DFT results

[DFT-PBE] Ni2AlBi [Pmn21] (remark: doubtful: it includes the strain energy of another functional's geometry): formation energy = -0.09 eV per atom
[PET-OMat-S (machine-learned potential)] Nb2 Pd1 S3 Se3, 2D sheet: formation energy = -0.76 eV per atom